{"compound": "LiPrO2", "space_group": "P21/c", "system": "Mg on Pr's site", "method": "r2SCAN with HSE06 band edges", "emission width at 300 K (electron capture at charge 0) [eV]": 0.71}
{"compound": "GeS2", "space_group": "I-42d", "system": "Cl on S's site", "method": "r2SCAN with HSE06 band edges", "emission width at 300 K (hole capture at charge 0) [eV]": 0.55}
{"compound": "Dy1 Rb1 S2", "space_group": "No. 166", "system": "Zr_Dy", "method": "r2SCAN+rVV10 with HSE06 band edges", "remark": "further charges may be stable", "emission width at 300 K (hole capture at charge 0) [eV]": 0.36}
{"compound": "Cd5 O1 S4", "space_group": "No. 119", "system": "N_S, Wyckoff 4f, x = 0, y = 0.5, z = 0.66", "method": "r2SCAN with HSE06 band edges", "emission width at 300 K (electron capture at charge 0) [eV]": 0.38}
{"compound": "monoclinic AlNbO4", "system": "Al_i", "method": "r2SCAN with HSE06 band edges", "remark": "further charges may be stable", "emission width at 300 K (hole capture at charge +1) [eV]": 0.72}
{"compound": "cubic double perovskite Sr2AlNbO6", "system": "Al_Nb", "method": "r2SCAN with HSE06 band edges", "emission width at 300 K (electron capture at charge -1) [eV]": 0.64}
{"compound": "Au1 I4 K1 O12", "space_group": "No. 5", "system": "V_K", "method": "r2SCAN with HSE06 band edges", "remark": "further charges may be stable", "emission width at 300 K (electron capture at charge 0) [eV]": 0.71}
{"compound": "hexagonal antiperovskite Ba3SbN", "system": "Sb_N", "method": "r2SCAN+rVV10 with HSE06 band edges", "emission width at 300 K (electron capture at charge +1) [eV]": 0.35}